[r²SCAN+D3(BJ)] Al3PAsSb (Cm), neutral Al vacancy (next to 1 As, 1 P and 2 Sb), 54-atom cell (remark: doubtful: the moment doesn't fit the electron count, so bands are partly filled on this k-mesh): total magnetic moment per cell = 0.807 Bohr magnetons, highest spin moment of any atom = 0.090 Bohr magnetons
[r2SCAN] B1 Nb1, (001) slab, about 8 Å thick (remark: doubtful): electronic DOS in a window of about ±0.2 eV centered on the Fermi energy = 0.260 states/eV per atom
[PBEsol] ordered Ga0.4Al0.6P (Cm, No. 8): volume per atom = 20.3 Å3/atom
[SCAN] InAl2N3 (Cm): theoretical VBM–CBM gap = 2.10 eV